compound	symmetry	method	theoretical density [g/cm3]	energy above the lowest-energy combination of other phases [meV/atom]	atomization energy per atom [eV per atom]
MnGaAlTe3Se	P1	r2SCAN+rVV10	4.92	25	3.50
GeSiS	Cmcm	r2SCAN+rVV10	3.36	130	4.23